First-principles data

| Formula | System | Theory | Smallest Si-O interatomic distance to the leaving ligand in the reactant [Å] | Largest Si-O separation between the centre and the leaving ligand in the reactant [Å] | Total Wiberg-Mayer bond index to the leaving ligand | Inverse compliance constant of the breaking bond [N/m] | net Bader charge on the leaving group in the reactant [e] | Vertical electronic dissociation energy (unrelaxed fragments) [kJ mol⁻¹] |
|---|---|---|---|---|---|---|---|---|
| the gas-phase reaction SiMe3(OAc) → SiMe3 + OAc | - | PBE0-D3(BJ) | 1.707 | 2.931 | 0.69 | 329 | -0.86 | 514 |
| gas-phase reaction SiMe3(hfac) → SiMe3 + hfac | hfac: hexafluoroacetylacetonato | PBE0-D3(BJ) | 1.706 | 3.239 | 0.64 | 310 | -0.88 | 480 |
| gas-phase reaction Si(OMe)3(hfac) → Si(OMe)3 + hfac | hfac: hexafluoroacetylacetonato | PBE0-D3(BJ) | 1.667 | 3.250 | 0.64 | 377 | -0.86 | 506 |